DFT results

DFT (PBEsol) predicts that MnFe<sub>4</sub>Pt<sub>3</sub>Co<sub>4</sub> in Pmmm (remark: doubtful: it relaxed to a cell whose proportions differ from the given one's by over 8%) has an energy of formation of -0.1 eV/atom.